Task: estimate the r²SCAN+rVV10 result for a free-standing (111) film of 5 cation layers cut from cubic (Fm-3m) ZrO2 (with 2 × (O replaced by NH) on each face per 45 Å² cell) (remark: not checked against measurements; the film left that phase as it relaxed, and what it became depends on the search).
Answer: mean bond distance from surface NH to its 3 neighbouring cations 2.33 Å, Bader group charge averaged over surface NH species with 3-fold cation coordination -1.24 e, average bond length of 3-fold coordinated surface O 2.19 Å, avg. Bader charge of surface O (CN = 3) -1.35 e, average bond length of 4-fold coordinated surface O 2.21 Å and avg. Bader charge of surface O (CN = 4) -1.35 e